CaZn3O4 (space group Pm-3m) by LDA (remark: doubtful: the cell and its end members may not have kept one structure) -> ΔH_mix relative to CaO (Fm3̄m) and ZnO (Fm3̄m) 96.44 meV per atom
Ca3ZnO4 (space group Pm-3m) by rigid-ion Morse (force field) (remark: doubtful: the cell and its end members may not have kept one structure) -> ΔH_mix relative to CaO (Fm3̄m) and ZnO (Fm3̄m) 124.2 meV per atom